crystal & space group & system & theory & remark & result \\
\hline
Pt2Al3 & P-3m1 & free-standing 0.44 nm diameter [0001] nanowire, 5 atoms per repeat, as Al3Pt2, 300 K, current along the wire & r2SCAN meta-GGA & not checked against measurements & ballistic conductance G$_b$ 1.01 G₀; Sharvin conductance per unit cross section G$_{Sh}$/A 0.508 ×10¹⁵ S/m²; ballistic G/A as a fraction of the bulk value 1.58; conductivity ratio σ/σ$_{bulk}$ assuming equal, constant relaxation times 1.78 \\
amorphous Si$_3$N$_4$ surface with F and NH densities of 4.3 and 4.3 nm⁻², respectively & - & surface N atom (bonded to H, N and Si; 2.6 Å below the adsorbate-free surface's top heavy atom) beside adsorbed atomic O, coverage 0.86 × 10¹⁴ cm⁻² & r2SCAN on r2SCAN+rVV10 geometries & one small patch, and a learned potential made the glass; the surface is metastable, as it has a lower form; a bond of the surface opens & net Bader charge of the nitrogen atom in the ground state -1.23 e; Bader charge of N with the core hole (hole charge included) -1.12 e \\
AlAs & #216 & Mn_Al at the As core of the perfect 60° dislocation, Burgers vector 1/2⟨110⟩, line along ⟨110⟩, glide plane (111), core structure: glide set, with a 5/7 ring and a single period, one defect per 16.1 Å of line & r2SCAN meta-GGA & this method missed its lab check in Si; includes the potential of a charged line, which depends on the cell & E$_b$ to the dislocation (E$_b$ > 0 attractive), E$_F$ − E$_{VBM}$ = 0.41 eV 1.46 eV; E$_b$ to the dislocation (E$_b$ > 0 attractive), E$_F$ − E$_{VBM}$ = 1.35 eV 0.42 eV \\
4H-SiC & - & Ti dopant on a Si site complexed with a Be dopant on a Si site, 4H polytype, charge 0, spin 1, on the hexagonal site of Si and the quasi-cubic site of Si, about Cs symmetry, nucleus: C with 1 Be at 1.79 Å and 3 Si at 1.87 to 1.88 Å, 3.16 Å from the atom with the most spin & PBEsol on HSE06 geometries & - & isotropic ¹³C hyperfine coupling constant 3.81 MHz; dipolar part of the ¹³C hyperfine interaction, (A∥ − A$_{iso}$)/2 3.05 MHz; spin-up minus spin-down electron count in the atom's Voronoi cell 0.079 electrons \\
a-HfO$_2$ on a-SiO$_2$ & - & O atom (bonded to 1 Si at 1.63 Å and 2 Hf at 2.15 to 2.17 Å; 4.7 Å from the defect's centre; 0.2 Å into the amorphous SiO2 from the interface) at an O vacancy with added 2 F (charge 0; 0.8 Å into the amorphous HfO2 from the interface) in a stack & PBEsol ΔSCF on HSE06 geometries & atoms' shifts narrowly missed their lab check; one small model of the interface; includes a wider rearrangement of the stack; includes this model's interface dipole & O 1s chemical shift from the average binding energy in the bulk-like region of the amorphous HfO$_2$ in the absence of the defect 0.99 eV; oxygen 1s chemical shift excluding final-state screening, referred to the average photoemission line inside the amorphous HfO$_2$ film without the defect 0.30 eV; screening contribution to the O 1s binding-energy shift with respect to the average inside the a-HfO$_2$ without the defect 0.69 eV \\
gaseous AsMe2(NEt2) & - & name: (diethylamino)dimethylarsine & CCSD(T)//ωB97X-D3(BJ) & not checked against measurements & ionisation energy (vertical) 7.92 eV; adiabatic ionisation energy 7.21 eV \\
clean Rh(111) & - & N atom (in C8H24N4Ta; bonded to 2 C and Ta; N-C 1.44 Å, N-Ta 2.06 Å) of reacted Ta(NMe2)5 (split into C8H24N4Ta (on Rh) and C2H6N (on Rh)), coverage 1.01 × 10¹⁴ cm⁻² & PBEsol ΔSCF on r2SCAN+rVV10 geometries & not checked against measurements; other products may be lower; the hole is probably overscreened in this small cell; a charge-transfer final state, so the main line may lie higher & core-level N 1s binding-energy shift (relative to N bonded to 2 C and Ta in gaseous Ta(NMe2)5, a mean over 5 such atoms, after adding the adsorbate-free surface's work function) 0.31 eV \\
wurtzite AlN & - & N interstitial complexed with a N interstitial, charge 0, C1 symmetry, local vibrational mode: the 2nd highest of 3, mainly a stretch of N-N & RPBE at r2SCAN's lattice & - & ν$_{harm}$ 1178 cm-1 \\
aqueous cleavage of the Ti-N bond of Ti(OOH)(OH)2-NHTi(OH)3 (a cluster model of titanium nitride in peroxide) by HF & - & 1 M etchant, 3 more waters treated explicitly, bond from the metal to the incoming group forms first & r2SCAN-D4/SMD//B3LYP-D4 & this method missed its lab check; the metal has fewer neighbors than in many solids, so may react far more easily than its film; the metal may hold too few waters; ωB97M-V's barriers on metals are below measured ones; forms with a further bridge, which can be much lower, were left out & Gibbs free energy barrier at 25 °C (largest rise from the reactants or any preceding minimum) 14.3 kJ mol⁻¹; per-bond log10 TST rate (rate in s⁻¹) for 1 M etchant at T = 25 °C 10.3 \\
bare RuAl(110) & - & ordered monolayer of the amine C4H11N (R-NH2 → RNH2*, R = butyl) & r2SCAN+rVV10 on rev-vdW-DF2 geometries & this kind of calculation missed its lab check; r2SCAN+rVV10's magnetism here may be an artefact & surface density that minimises the energy per adsorbed molecule (3.19, 3.99 and 5.32 compared) 3.19 molecules/nm² \\
reaction TiI4* → TiI3* + I* on Al-terminated γ-TiAl(110) precovered with 8.8 CH3 per nm² & - & in-plane cell area 1.37 nm² & harmonic transition-state theory on optB88-vdW//rev-vdW-DF2 & the same calculation in rev-vdW-DF2 missed its lab check on clean surfaces' barriers; the layer has a lower arrangement that the search missed; the surface itself rearranges; counts from the reactant's rearranged layer; the search may have missed a lower arrangement of the layer; may include a further rebuilding of the surface; the layer is metastable; any barrier to entering the layer is left out; may be too fast, as any rise to the separated fragments isn't counted; DFT didn't follow the whole path & log10 of the reactive sticking coefficient at 300 °C, neglecting site blocking by the layer -1.9 \\
ZrO$_2$ (Pca2₁) & - & +2% biaxially strained (011) film, homogeneous polarization reversal, O ions traversing the metal planes, Pbcm path & DFT-LDA & the same calculation in r2SCAN+rVV10 missed its lab check; real films switch at far lower fields & homogeneous-switching coercive field from the path's steepest slope, forward 14.1 MV/cm; intrinsic switching field from the maximum slope of the energy path, backward 14.1 MV/cm \\
otherwise H-covered Ge(110) & - & reaction SnCl3* + H* → SnCl2* + HCl(g) (elimination from an adsorbed fragment; the group's Cl leaves with the other site's H) at two bonded surface atoms (Ge-SnCl3 and Ge-H), 1.36 nm² cell & rev-vdW-DF2//r2SCAN+rVV10 & not checked against measurements; no saddle was found; the path's product lies well above the lowest & E$_a$ 1.53 eV \\
hydroxylated monoclinic HfO2(001), with 7.6 bridging OH per nm² & - & surface Hf atom (bonded to 6 O, and to N of the adsorbate; 0.9 Å below the adsorbate-free surface's top heavy atom) beside the adsorbed product of the step O-H* + Ta(NtBu)(NEt2)3 → O-Ta(NtBu)(NEt2)2* + HNEt2, coverage 0.95 per nm² & HSE06 ΔSCF on r2SCAN+rVV10 geometries & its lab check passed, but had no case like this; its calibration, in a metal, may not carry over; the product may have lower forms; less sure for a transition metal in a compound & Hf 4f7/2 binding energy (referenced to the vacuum level of the adsorbate-free surface, calibrated to one measured line) 21.35 eV \\
the reaction Mo(acac)3* → Mo(CH3C(O)CC(CH3)O)(acac)2* + H* on Mo(110) precovered with 9.1 H per nm² & - & 1.75 nm² cell, acac: acetylacetonate & r2SCAN+rVV10//rev-vdW-DF2 & the same calculation in rev-vdW-DF2 missed its lab check on clean surfaces' barriers & transition-state energy relative to the adsorbed reactant 0.65 eV; apparent activation barrier, referenced to the gas-phase reactant -5.05 eV; TS energy shift, covered minus clean surface, gas-referenced 1.36 eV \\
substitutional Cu–V_Al pair diffusion along the Σ3 (112)[1-10] symmetric tilt grain boundary in CsCl-type RhAl & - & - & DFT (PBEsol) & not checked against measurements & segregation energy of the defect from the RhAl lattice interior (negative = trapped at the boundary) 0.22 eV \\
initially bare Si(100), with buckled dimers (p(2×2)), after adsorbing 8.5 I per nm² & - & 1.18 nm² cell & r2SCAN+rVV10 & a rebuilt layer, which a real surface needn't reach; this method missed its lab check on level shifts & valence band edge of the top half of the slab, referenced to the vacuum level -5.53 eV; conduction band minimum of the slab's upper half relative to vacuum -4.74 eV \\
H:Si(001)-2×1 & - & reaction CH3(g) + H* → CH4(g) (abstraction by a radical) at a surface Ge atom next to Ge, in-plane supercell area of 2.36 nm² & HSE06-D3(BJ)//r2SCAN+rVV10 & its k-points omit Γ, so the gap may be too wide & computed thin-slab E$_g$ including surface states prior to reaction 2.42 eV; E$_{HOMO}$ (slab, vs. vacuum, before reaction) -5.62 eV; energy of the slab's lowest unoccupied state relative to the vacuum level before reaction -3.20 eV; computed electronic gap of the thin slab model with its surface states in the TS structure 2.41 eV; computed band gap of the thin slab after the reaction step (surface states included, any gas-phase product removed) 1.38 eV; E$_{HOMO}$ − E$_{vac}$ of the slab after the reaction step with any gaseous product removed -5.30 eV \\
beta-Ga$_2$O$_3$ & #12 & Se dopant on an O site, charge +1, spin 1/2, on the O site with 3 Ga at a mean 1.91 Å, about C1 symmetry, nucleus: O with 3 Ga at 1.85 to 1.93 Å, 3.26 Å from the atom with the most spin & r2SCAN on HSE06 geometries & this charge is never the stable one; in a test radical the isotropic part was over 25% off the all-electron value & a$_{iso}$(¹⁷O) -16.8 MHz; ¹⁷O dipolar hyperfine coupling T (A∥ = a$_{iso}$ + 2T) -5.90 MHz \\
diamond (C) & - & C interstitial complexed with a C interstitial, charge 0, C1 symmetry, atom: the defect's C with the shorter distance to its nearest C, with 3 C as neighbours & r2SCAN meta-GGA & the defect has a further local mode, which wasn't calculated & on-site force constant along the stiffest axis (all other atoms fixed) 109.8 eV/Å²; on-site IFC (intermediate axis, other atoms fixed) 94.4 eV/Å²; self-force constant along the softest principal axis with the rest of the lattice frozen 22.2 eV/Å² \\
amorphous In-Ga-O with In:Ga = 1:5 & - & O atom (bonded to 1 In and 2 Ga at 1.83 to 2.25 Å), pristine, quenched model 6 & r2SCAN with semicore states & such values missed their lab check; a learned potential made the glass & electric quadrupole coupling constant C_Q of the O-17 nucleus -5.03 MHz \\
SnSSe(Se-Sn-S)/ZrS$_2$ on sliding AbC AcB → AbC BaC, SnSSe on top and its atoms listed from the bottom & - & stacking listed bottom to top, anions in uppercase, layers strained to a common in-plane lattice constant & optB86b-vdW & not checked against measurements; sensitive to the choice of valence shells & interlayer binding energy in AbC AcB stacking 21.26 meV Å⁻²; energy barrier for layer sliding, leaving AbC AcB stacking 21.65 meV per unit cell; energy barrier per unit area for interlayer sliding away from AbC AcB stacking 1.826 meV Å⁻²; energy barrier for layer sliding, leaving AbC BaC stacking 5.54 meV per unit cell; maximum lateral shear stress between the layers, starting from AbC AcB stacking 367 MPa \\
amorphous Ga-Zn-O with Ga:Zn = 2:1 & - & Ga atom (bonded to 4 O; to 5 O without the defect; 2.61 Å from the defect) at interstitial H (charge -1; as H on metal; nearest metals Ga at 1.5 Å, Ga at 2.6 Å, Ga at 2.8 Å, Ga at 3.1 Å and Zn at 3.1 Å) & HSE06 on r2SCAN geometries & such values missed their lab check; a learned potential made the glass; usually not the lowest form at this charge; includes a lasting rearrangement of the glass & ⁷¹Ga QCC (C_Q) -18.0 MHz \\
the reaction SiH3Cl* → SiH3* + Cl* on Si-terminated tetragonal WSi2(112) precovered with 4.0 N(CH3)2 per nm² & - & 1.24 nm² cell & harmonic transition-state theory on optB88-vdW//rev-vdW-DF2 & the same calculation in rev-vdW-DF2 missed its lab check on clean surfaces' barriers; the barrier may be too high, as the path starts above the reactants' lowest state & log10(k$_f$/s⁻¹) at 200 °C -5.2; log10(k$_f$/s⁻¹) at 300 °C -2.4; log10(k$_f$/s⁻¹) at 400 °C -0.4; log10 of the site-normalized backward rate constant in s⁻¹ at unit coverages, 300 °C -8.1; log10 of the reactive sticking coefficient at 300 °C, neglecting site blocking by the layer -14.3 \\
Be-for-Ti substitution in amorphous TiN & - & averaged over sites & PBEsol on r2SCAN geometries & not checked against measurements; a learned potential made the glass; only 1 site gave a value; sites were chosen for an easy hop of the host's atom & activation barrier for a jump into an adjacent vacant Ti site 0.28 eV; vacancy-hop activation energy relative to Ti self-diffusion (migration barrier difference minus binding energy) -0.88 eV \\
a-InGaZnO (In:Ga:Zn = 1:4:1) & - & Ga atom (bonded to 4 O; 3.83 Å from the defect) at an O vacancy holding two H (charge 0; as two H on metals; the missing O was bonded to 3 Ga and 1 Zn; nearest metals Ga at 1.7 Å, Ga at 2.0 Å, Ga at 2.4 Å, Zn at 2.7 Å and Ga at 3.5 Å) & r2SCAN meta-GGA & such values missed their lab check; a learned potential made the glass & ⁷¹Ga QCC (C_Q) 14.2 MHz; asymmetry parameter of the nuclear quadrupole interaction 0.27 \\
pristine (001) surface of β-Mo$_2$N & - & ordered monolayer of the carboxylic acid C19H38O2 (R-COOH → RCOO* + ½ H2, R = octadecyl), surface density 3.69 molecules per nm², 2 in each cell & r2SCAN+rVV10 on rev-vdW-DF2 geometries & not checked against measurements; r2SCAN+rVV10's magnetism here may be an artefact & bare-surface work function Φ$_0$ 3.80 eV \\
ZrB$_2$ & #191 & Si interstitial migration & PBEsol on r2SCAN geometries & not checked against measurements; may not be converged with the cell's size; a lower path may be missing & transition-state solution energy of Si, highest saddle, vs. elemental bulk Si 11.58 eV \\
C grain-boundary diffusion in the (11-22)[1-100] symmetric tilt GB of HCP Ru & - & - & DFT (PBEsol) & the same calculation in r2SCAN missed its lab check & activation energy for diffusion along [1-100] (including any defect formation energy) 2.06 eV; activation energy for diffusion along [11-2-3] (including any defect formation energy) 1.81 eV; minimum activation energy over directions, referenced to bulk diffusion 0.23 eV; activation energy in the easiest direction minus the bulk value, plus the segregation energy -0.75 eV \\
clean Ag(111) & - & ordered monolayer of the carboxylic acid C7H6O2 (R-COOH → RCOO* + ½ H2, R = phenyl) & rev-vdW-DF2 & not checked against measurements; a small difference, which magnifies errors & ΔE$_{rxn}$ per additional molecule for a coverage change from 3.47 to 3.97 nm⁻² (exothermic if negative) -1.2 eV; ΔE$_{rxn}$ per additional molecule for a coverage change from 3.97 to 4.63 nm⁻² (exothermic if negative) -1.2 eV \\
corundum (Al$_2$O$_3$) & - & Si dopant on an Al site, spin magnetic moments of 0 and 1 μB in charge states -1 and -2, respectively & r2SCAN meta-GGA & it has rearranged away from the named sites; such energies were too low in their lab check & Franck-Condon photoionization energy for electron release from charge -2 2.44 eV; vertical emission energy for radiative hole capture at charge state -2 4.71 eV \\
C vacancy with added 4 H near the interface of SiO2 on the polar faces of 4H-SiC & - & 4H-SiC(0001) Si-face/SiO$_2$, interface no. 1, 3.8 Å on the semiconductor side & TASK & one site in one model; the same calculation in HSE06 missed its lab check & Fermi level above the 4H-SiC VBM at which charge states +2 and 0 have equal formation energy 0.23 eV \\